Calculated properties

(0001) surface of α-quartz (SiO2) with 9.7 geminal silanol groups per nm², C atom (in C12H33N4Zr; bonded to 2 H, N and C; C-N 1.48 Å, C-C 1.51 Å) of reacted Zr(NEtMe)4 (turned into C12H33N4Zr (with H from the slab, on O)), coverage 0.70 per nm² / HSE06 ΔSCF on r2SCAN+rVV10 geometries (remark: not checked against measurements; other products may be lower) / core-level C 1s binding-energy shift (relative to C bonded to 2 H, N and C in gaseous Zr(NEtMe)4): 0.77 eV
Ca single atom on pristine 1T-phase PtSe2 monolayer, free-standing / r2SCAN+rVV10 (remark: not checked against measurements; may not be converged) / energy barrier for passing through the monolayer from the landing site: 2.49 eV
adsorbed layer of Cl atoms on Si-terminated Mo5Si3(110), 1.01 nm² cell / rev-vdW-DF2 (remark: not checked against measurements) / mean formation energy per adsorbate at 9.0 per nm², against Cl2(g): -1.85 eV / mean formation energy per adsorbate at 9.9 per nm², against Cl2(g): -1.70 eV
the aqueous equilibrium [CaF(H2O)7]⁺ ⇌ [CaF(OH)(H2O)6] + H⁺ / ωB97M-V/SMD//B3LYP-D4 with no outer waters and a literature proton hydration energy (remark: this method missed its lab check; the method's mean absolute error on like measurements is 4.1 log units) / dissociation constant (pKa, 25 °C): 16.0 / standard molar Gibbs energy of reaction at 25 °C: 91.5 kJ mol⁻¹
gas-phase dissociation RhCp(thf) → RhCp + THF, thf: tetrahydrofuran / PBE0-D3(BJ)//ωB97X-D3(BJ) (remark: not checked against measurements) / BDE(0 K): 0.73 eV
In at the Σ11 (332)[1-10] symmetric tilt grain boundary in bcc Mo, one solute atom per 0.93 nm² / PBEsol (remark: only its sign in r2SCAN was checked against measurements) / effect of solute on work of separation, per solute atom, Rice-Wang (positive = cohesion-enhancing, negative = embrittling), ground-state solute site on either fracture surface: -1.72 eV
the gas-phase dissociation SiMe3 → SiMe2 + CH3 / ωB97M-V//ωB97X-D3(BJ) (remark: not checked against measurements) / BDE(0 K): 2.58 eV
4-atom In nucleus on H-terminated Si(111) (1 H per top Si), lowest form found, unreacted with the surface / HSE06+D3(BJ)//r2SCAN+rVV10 (remark: the same calculation in r2SCAN+rVV10 missed its lab check; a larger cell may hold a lower, longer shape; rests on an intact structure that is metastable against reacting with the surface) / binding energy per atom relative to free atoms (positive = bound): 1.55 eV / energy cost of dividing into two surface-bound clusters with 2 and 2 atoms: 1.48 eV
amorphous HfO2 film surface with an areal OH density of 6.7/nm², reaction Hf(NEtMe)4 → HfC12H32N4(H)* (in which the surface's O-H bond parts, with what it took from the surface in brackets; Hf(NEtMe)4 = tetrakis(ethylmethylamido)hafnium) at a full inhibitor layer of trimethoxy(propyl)silane (bound by Si(nPr)(OMe)3 + H* → SiC5H13O2* + CH4O; 2.5 per nm²), less one molecule per cell,, 1.19 nm² cell, gas at 10 Pa / transition-state theory on rev-vdW-DF2//r2SCAN+rVV10 (remark: not checked against measurements; crowded by its periodic images; one patch of a glass that a learned potential made; with estimated vibrations) / log10 of the surface reaction rate constant relative to the adsorbed state, k in s⁻¹, T = 250 °C: 6.1
gas-phase reaction Al(CH3CH(CH2)CH3)Cl2 → AlHCl2 + CH3C(CH2)CH3 / PBE0-D3(BJ) (remark: the same calculation in ωB97M-V missed its lab check on main-group barriers; the saddle lies below the separated products) / single-step activation enthalpy at 298 K: 111.4 kJ mol⁻¹ / ΔS‡ at 298 K and 1 bar for one step: -24 J/(mol K)
InGaZnO4 with an amorphous structure, O atom (neighbours Zn at 1.96 Å (which has 4 O), In at 2.15 Å (5 O), In at 2.16 Å (5 O), Zn at 2.36 Å (6 O); H at 2.26 Å; 2.26 Å from the defect) at interstitial H (charge 0; as H on metal; nearest metals Zn at 1.7 Å, Zn at 1.8 Å, In at 2.4 Å, Zn at 2.5 Å and In at 3.2 Å) / LAK on r2SCAN geometries (remark: a learned potential made the glass; this form is never the stable one in HSE06) / local s spin magnetization inside the PAW sphere: 0.006 electrons / p-orbital spin population in the atom's PAW sphere: 0.169 electrons
layer of oxygen (15.5 atoms/nm²) sandwiched between two (110) surfaces of C11b-type WSi2, listed from the bottom up, close-packed rows parallel / PBEsol + spin-orbit coupling + Landauer transport (remark: the same calculation in r2SCAN missed its lab check on sharp joins of pure metals; an idealized interface; sensitive to the cell, as the crystal has few channels; may not be converged; a lower structure may exist) / RA: 60.6 fΩ m² / electron reflection coefficient R (mean): 89.0 % / area-normalized Landauer conductance: 0.01468 ×10¹⁵ S/m²
interstitially incorporated Ag in amorphous WN, relaxed from the largest voids, mean over sites / RPBE on r2SCAN geometries (remark: the same calculation in r2SCAN missed its lab check; a learned potential made the glass; the glass settled further at some sites; a lower path may be missing; other atoms move most in some hops; single hops understate the barrier to diffusion) / min Em (single hop): 1.53 eV / E_sol at the saddle point of the easiest hop, referenced to bulk Ag: 3.59 eV
clean Cu(111), dichlorobis(cyclopentadienyl)hafnium adsorbed on a full inhibitor layer of aniline (bound by aniline → C6H6N* + ½ H2; 5.4 per nm²), less one molecule per cell,, 1.48 nm² cell / optB88-vdW//r2SCAN+rVV10 (remark: not checked against measurements) / E_ads of the molecule (negative = bound): -0.83 eV
bare Rh(111), reaction SiH2Cl* → SiH2* + Cl* (further dissociation; following SiH2Cl2 → SiH2Cl* + Cl*; the grafted Si is bonded to three Rh of the surface), 0.99 nm² cell / transition-state theory on rev-vdW-DF2//r2SCAN+rVV10 (remark: not checked against measurements; its electronic state is in doubt; r2SCAN+rVV10's magnetism here may be an artefact) / log10(k/s⁻¹) from the start of the reaction path at 100 °C: 11.9
Cu2O(100) with 5.6×10¹⁴ cm⁻² bridging OH (copper native oxide model), reaction HfCl4 → HfCl3* + Cl* at a full inhibitor layer of acetylacetone (enol) (bound by Hacac + OH* → C5H7O2* + H2O; 2.8 per nm²), 1.43 nm² cell / rev-vdW-DF2//r2SCAN+rVV10 (remark: not checked against measurements; in the adsorbed product the ligand only bridges to the surface) / ΔE_rxn (separated reactants → adsorbed products): -0.50 eV
an adlayer of SiCl on Ru/Si-terminated CsCl-type RuSi(110), 0.97 nm² cell / optB88-vdW//rev-vdW-DF2 (remark: not checked against measurements) / Ē_f per adsorbate (θ = 9.3 nm⁻², zero of energy: SiH4(g), HCl(g), H2(g)): -1.15 eV / Ē_f per adsorbate (θ = 10.3 nm⁻², zero of energy: SiH4(g), HCl(g), H2(g)): -0.98 eV
amorphous-like RuO2 layer on Ru(0001) with 3.8 surface OH per nm² (modelling Ru's native oxide), acetic acid adsorbed, 1.57 nm² cell, gas at 10 Pa / transition-state theory on r2SCAN+rVV10 (remark: not checked against measurements; one patch of a glass that a learned potential made) / log10 of the fractional coverage of physisorbed or chemisorbed intact molecules in equilibrium with the gas at 250 °C, not counting reactions: -0.1
bare W(110), reaction Mo(NtBu)2(NMe2)2 → Mo(NtBu)(NMe2)2* + NtBu* (Mo(NtBu)2(NMe2)2 = bis(tert-butylimido)bis(dimethylamido)molybdenum) at a full inhibitor layer of acetic acid (bound by AcOH → C2H3O2* + ½ H2; 7.4 per nm²), 1.48 nm² cell / rev-vdW-DF2//r2SCAN+rVV10 (remark: not checked against measurements; a surface atom is drawn up, over an unknown barrier; from a constrained structure, not a true saddle) / transition-state energy relative to the separated reactants: 7.80 eV / activation barrier from the adsorbed state: 8.36 eV / increase in TS energy caused by the inhibitor, relative to the uninhibited surface, each at its best site: 12.25 eV
amorphous Si36N22C28H54 (SiCN:H, [H] = 39 at.%), reaction Si-N + CH3OH → Si-OCH3 + H-N of one molecule with one Si-N bond, at one 1.77 Å bond picked as typical, with the attacked Si bonded to 1 N and 3 C, and the leaving N to 3 Si at angles of 113° and 119° to the bond, at the transition state / r2SCAN+rVV10 (remark: the glass is a bond-switching model) / partial-Hessian imaginary frequency (remaining host atoms fixed): 555 cm⁻¹ / Si–N distance (attacked atom to leaving atom): 2.14 Å / d(Si–O) between the attacked atom and the O from the molecule: 2.02 Å / distance between the O of the molecule and the transferred H: 1.19 Å / N(leaving)–H(transferred) distance: 1.25 Å
two-atom system of uncharged C and Ti in free space, lowest electronic state found, relative to the separate atoms / scalar-relativistic CCSD(T) (remark: not checked against measurements) / interatomic potential energy U(r) at r = 1.4 Å: -2.307 eV
SiC (carborundum) (space group P63mc), 4H polytype, in tension along [10-11], other stresses relaxed / r²SCAN / strain perpendicular to both the pulling direction and [-12-10] at 15% axial extension: -3.2 % / strain perpendicular to both the pulling direction and [-12-10] at 17.5% axial extension: -3.8 % / strain perpendicular to both the pulling direction and [-12-10] at 19.1% axial extension: -4.0 % / strain perpendicular to both the pulling direction and [-12-10] at 20% axial extension: -4.2 %
β-Si3N4(0001) surface with 6.0 NH2/nm² and 6.0 NH/nm², reaction N-SiH2(NEt2)* + H → N-SiH2* + HNEt2 (ligand's removal by a hydrogen atom; following N-H* + SiH2(NEt2)2 → N-SiH2(NEt2)* + HNEt2; the grafted Si is bonded to one NH of the surface), 1.50 nm² cell / rev-vdW-DF2//r2SCAN+rVV10 (remark: not checked against measurements) / adsorption energy of the reactant before it reacts (negative values mean binding): -0.05 eV / reaction energy ΔE, separated reactants → separated products: -0.29 eV
the reaction [Al(N(CH3)2)3]2(g) + Ti(N(CH3)2)2Cl2(g) → TiAl(s) + Al(N(CH3)2)Cl2(g) + 1/2 HN(CH3)2(g) + 13/2 CH3NCH2(g) + 3 H2(g) / optB88-vdW//rev-vdW-DF2 (remark: this method missed its lab check, putting depositions too far uphill) / electronic energy of reaction: 12.12 eV / Gibbs reaction energy at 200 °C, all gases at 1 bar each: 4.31 eV / Gibbs reaction energy at 300 °C, all gases at 1 bar each: 2.93 eV / Gibbs reaction energy at 400 °C, all gases at 1 bar each: 1.55 eV
amorphous Ga2O3, O atom (bonded to 3 Ga; 3.79 Å from the defect) (the higher in coupling of 2 such) at interstitial H (charge -1; as H on metal; nearest metals Ga at 1.6 Å, Ga at 2.0 Å, Ga at 2.7 Å, Ga at 2.8 Å and Ga at 3.2 Å) / HSE06 on r2SCAN geometries (remark: such values missed their lab check; a learned potential made the glass; usually not the lowest form at this charge) / C_Q(¹⁷O): 5.89 MHz
AlMe3 adsorbed on fluorinated rutile SnO2(110), with 4.7 terminal F and 4.7 bridging F per nm², coverage 0.78 per nm², reacted: its Al on 2 F, rearranged, and in the adsorbate 1 Al-C bond opened and 1 C-C bond formed / rev-vdW-DF2//r2SCAN+rVV10 (remark: not checked against measurements; electrons probably enter the slab's conduction band, so it's sensitive to the cell and method; depends on the slab's thickness) / reactive adsorption energy (against half a free Al2Me6 molecule): -3.93 eV
SiHF(a) → SiH(a) + F(a) on NiSi(111)-Ni/Si / RPBE//rev-vdW-DF2 (remark: the surface itself rearranges) / reaction barrier measured from the adsorbed reactant: 0.54 eV
Al(111) with its terrace covered by 3.6 I per nm², etch step *AlI + *I → AlI2(g) (the Al is an adatom, and takes I from the terrace), 1.10 nm² cell / RPBE//r2SCAN+rVV10 (remark: not checked against measurements; another form of the site takes a further ligand with no barrier; other bonds change too; the saddle may be that of another motion) / transition-state energy relative to the adsorbed products: 0.25 eV
amorphous oxide with a metal composition of In:Ga:Zn = 1:3:2, Zn atom (bonded to 4 O; 3.59 Å from the defect) at an O vacancy holding one H (charge -1; as H on metal; the missing O was bonded to 3 Ga; nearest metals Ga at 1.6 Å, Ga at 1.8 Å, Ga at 2.1 Å, Ga at 3.4 Å and Ga at 3.6 Å) / r²SCAN (remark: such values missed their lab check; a learned potential made the glass; metals trap two of the electrons, and in HSE06 such forms are almost never as stable as charge +1; the sign means little, as η is near 1) / ⁶⁷Zn NQCC (C_Q): -26.3 MHz / quadrupolar asymmetry: 0.91
SiClN(C(CH3)(NCH(CH3)2))(CH(CH3)2) adsorbed on Ni-terminated δ-Ni2Si(100) (axes b < a < c) / rev-vdW-DF2 / smallest bond length between N of the adsorbate and Ni of the surface: 1.99 Å / smallest bond length between H of the adsorbate and Ni of the surface: 1.76 Å / smallest bond length between Si of the adsorbate and Ni of the surface: 2.19 Å / minimum Si-Si bond length between adsorbate and surface: 2.73 Å / length of the longest C-C bond within the adsorbed species: 1.54 Å / longest C–N bond in the adsorbed species: 1.48 Å
clean NiAl(110) surface, Cl atom (in C2H6ClSi; bonded to Si, and to Al of the surface) of reacted SiMe2Cl2 (split into C2H6ClSi (on Al and Ni) and Cl (on Al and Ni)), coverage 1.08 per nm² / r2SCAN ΔSCF on r2SCAN+rVV10 geometries (remark: its lab check passed, but had no case like this; other products may be lower) / Cl 2p3/2 binding energy (referenced to the Fermi level, calibrated to one measured line): 199.14 eV
gas-phase reaction MoOF4 + cyclo[OSiH2OSiH2OSiH2OSiH2] → MoO(OSiH2OSiH2OSiH2OSiH2F)F3, second reactant: a molecular model of a siloxane ring of four Si; surface modeled: silica / r2SCAN-D4//ωB97X-D3(BJ) (ωB97X-V for some structures) (remark: not checked against measurements) / activation enthalpy at 298 K relative to the separated reactants on the singlet surface: 20.2 kJ mol⁻¹